Calculated properties

With rigid-ion Morse (force field), we obtain for Si$_{2}$GeO$_{6}$ (space group #5) (-0.8% biaxial strain in the (010) plane) (remark: without LO-TO splitting) a highest Γ-point phonon frequency of 1048 cm-1.